First-principles data

When a 6-atom Al cluster on TiN(111), with a full layer of NH in the places of the next N (lowest form found, unreacted with the surface) is calculated with RPBE (remark: the same calculation in r2SCAN+rVV10 missed its lab check; an idealized termination), the −E_form per atom of the adsorbed cluster, relative to isolated adatoms (positive = stable) is -0.19 eV, the adatom detachment energy (one atom, final state an isolated adatom) is -0.44 eV, the energy per metal atom referenced to the bulk phase of the metal is 0.52 eV, the cluster binding energy per atom with respect to atoms in vacuum (> 0 if bound) is 2.64 eV, the E_frag (4 + 2 atoms, fragments adsorbed) is -0.45 eV and the E_frag (3 + 3 atoms, fragments adsorbed) is 0.02 eV. When AlH3(ads) → AlH2(ads) + H(ads) on the Rh(111) surface is calculated with rev-vdW-DF2 (remark: this method puts whole depositions too far uphill; a bond is so stretched that an adsorbate may be little more than its pieces), the reaction energy at infinite separation of the adsorbed species is -0.07 eV. When the 96 O atoms in amorphous InGaZnO4 (defect-free, quenched sample 1) is calculated with r²SCAN (remark: not checked against measurements; a learned potential made the glass), the mean initial-state ΔEB(O 1s) for the 5 sites with 3 In + 1 Zn coordination (zero at the mean of all O sites) is -0.10 eV, the mean initial-state ΔEB(O 1s) for the 8 sites with 1 In + 2 Ga coordination (zero at the mean of all O sites) is 0.38 eV, the site-averaged initial-state O 1s core-electron binding energy (CEBE) shift in the 1 In + 2 Ga + 1 Zn coordination environment (4 sites, zero at the mean of all O) is 0.34 eV, the site-averaged initial-state O 1s core-electron binding energy (CEBE) shift in the 1 In + 1 Ga + 1 Zn coordination environment (16 sites, zero at the mean of all O) is -0.24 eV, the site-averaged initial-state O 1s core-electron binding energy (CEBE) shift in the 1 In + 1 Ga + 2 Zn coordination environment (5 sites, zero at the mean of all O) is 0.43 eV and the mean initial-state ΔEB(O 1s) for the 4 sites with 1 In + 3 Zn coordination (zero at the mean of all O sites) is 0.13 eV. We ran r²SCAN with semicore states on an O atom (bonded to 3 Ga at 1.88 to 1.92 Å) in amorphous In-Ga-Zn oxide (In:Ga:Zn = 4:2:3) (defect-free, quenched sample 4) (remark: such values missed their lab check; a learned potential made the glass) and found that its ¹⁷O C_Q is 5.51 MHz. When a C atom (bonded to H, 2 C and Co; one of 5 alike) of intact adsorbed CoCp(CO)2 on OH-terminated amorphous Al2O3 (7.2 OH nm⁻²) (at a coverage of 0.90/nm²) is calculated with PBEsol ΔSCF on r²SCAN+rVV10 geometries (remark: its lab check passed, but had no case like this; one small patch, and a learned potential made the glass; the surface is metastable, as it has a lower form), the binding energy Eb of the carbon 1s level with respect to the vacuum level of the surface without adsorbates (calibrated to one measured line) is 290.84 eV. When a gain peak (mostly the O-H stretch of hydrogen-bonded OH bonded to Mo and Si) in the infrared difference spectrum (after less before, reacting groups only, field normal to the surface, 20 cm-1 line width) of the step Mo(CO)6 → Mo(CO)5* + CO on alpha-cristobalite SiO2 (101) surface carrying 4.9 × 10¹⁴ single silanols/cm² (1.6 nm² surface cell) is calculated with r²SCAN+rVV10 (remark: not checked against measurements; the product may have lower forms), the IR intensity gain per cell, expressed as a single line of equal peak height is 1.6 km/mol. When decomposition of adsorbed CH2CCH to adsorbed CH2C and adsorbed CH on the Cu(111) surface is calculated with optB88-vdW//rev-vdW-DF2 (remark: not checked against measurements), the reaction energy at infinite separation of the adsorbed species is 1.30 eV. When the reaction MoF6 → MoF5* + F* (with one of the surface's O pulled off it and onto the Mo in the product's settled form) on non-crystalline HfO2 with an areal fluorine density of 6.7 atoms nm⁻² (supercell area 1.19 nm², p_gas = 10 Pa) is calculated with transition-state theory on optB88-vdW//r²SCAN+rVV10 (remark: r2SCAN+rVV10 missed its lab check on sticking probabilities; includes a rearrangement of the surface; one patch of a glass that a learned potential made; the slab has a lower form), the Ea(from adsorbed state, 250 °C) in the Arrhenius rate law is 0.04 eV, the log k (base 10, k in s⁻¹) for the surface reaction from the adsorbed state at 250 °C is 12.8 and the log₁₀ of the forward reaction rate per surface site (s⁻¹) at 250 °C, back reaction ignored is 4.2. We ran ωB97M-V//r²SCAN+rVV10 on the reaction HfCp2Cl2 → HfC10H10Cl* + Cl* (HfCp2Cl2 = dichlorobis(cyclopentadienyl)hafnium) on amorphous Ta2O5 with 4.7 OH per nm² (1.27 nm² cell) (remark: not checked against measurements; one patch of a glass that a learned potential made; other bonds change too; the slab has a lower form) and found that its energy of the adsorbed products relative to the separated reactants is -1.84 eV. We ran ωB97X-D3(BJ) on the gas-phase ligand exchange Cu(dmap)2 + AlH3 → CuH(dmap) + AlH2(dmap) (dmap: 1-dimethylamino-2-propoxide) and found that its ΔrS(298 K, 1 bar) is 40.5 J/(mol K) and its ΔZPE of reaction is 8.7 kJ mol⁻¹. We ran PBE0-D3(BJ)/SMD//B3LYP-D4 on the aqueous cleavage of the Si-N bond of SiF3-NHSiH3 (a cluster model of silicon nitride) by HF (3 further explicit waters, etchant at 1 mol/L, associative path) (remark: this method missed its lab check) and found that its Gibbs free energy of the third intermediate (adduct) relative to the separated reactants at 25 °C is -39.3 kJ mol⁻¹, its relative Gibbs free energy of transition state 4 at 25 °C (Si–N bond cleavage and H transfer, separated reactants = 0) is 2.1 kJ mol⁻¹ and its ΔG(separated reactants → product complex) at 25 °C is -57.3 kJ mol⁻¹. When the gas-phase dissociative electron attachment e⁻ + W(NtBu)(NMe2)2 → W(NMe2)2 + NtBu⁻ is calculated with ωB97M-V//ωB97X-D3(BJ) (remark: not checked against measurements; a ground state's spin is unsure), the thermochemical reaction threshold ΔE(0 K) is 5.39 eV. We ran harmonic transition-state theory on r²SCAN+rVV10//rev-vdW-DF2 on the reaction Mo(CH2CHCH2)Cp(CO)2* + O* → Mo(cyclo[CCHCHCHCH])(CH2CHCH2)(CO)2* + OH* on Mo(111) (remark: the same calculation in rev-vdW-DF2 missed its lab check on barriers) and found that its log10 of the reverse reaction rate per site in s⁻¹ at unit coverages and 300 °C is 4.3. When O3 adsorbed on bare GaAs(110) (coverage 0.74 per nm², intact) is calculated with HSE06-D3//r²SCAN+rVV10 (remark: the same calculation in r2SCAN+rVV10 missed its lab check; at best metastable, as a reacted form is lower in r2SCAN+rVV10; a bond of the surface opens), the adsorption energy E_ads (negative = exothermic) is -2.15 eV. When the ligand transfer F* + Si(CH3)3(NMe2) → NMe2* + SiF(CH3)3, which hands NMe2 to a top In atom (originally bonded to 3 O and 3 F) on fluorinated bixbyite In2O3(111), with 3.4 F per nm² (1.78 nm² cell) is calculated with r²SCAN+rVV10 (remark: not checked against measurements; includes a rearrangement after desorption; the product has a lower form), the ΔE_des of the gaseous product is -0.13 eV. When the reaction [C11H19O2]* + Ru(EtCp)2 → EtCp* + [C11H19O2]Ru(EtCp)* (Ru(EtCp)2 = bis(ethylcyclopentadienyl)ruthenium) at a full inhibitor layer of 2,2,6,6-tetramethyl-3,5-heptanedione (enol) (bound by Hthd → C11H19O2* + ½ H2; 1.9 per nm²) on bare Ru(0001) (1.57 nm² cell, gas at 10 Pa) is calculated with transition-state theory on rev-vdW-DF2//r²SCAN+rVV10 (remark: not checked against measurements; from a constrained structure, not a true saddle; the final products' energy is unknown; with estimated vibrations), the base-10 logarithm of the per-site net rate in s⁻¹ at 150 °C, assuming no competing reactions is -71.7, the base-10 logarithm of the per-site net rate in s⁻¹ at 250 °C, assuming no competing reactions is -58.3 and the base-10 logarithm of the per-site net rate in s⁻¹ at 350 °C, assuming no competing reactions is -49.1.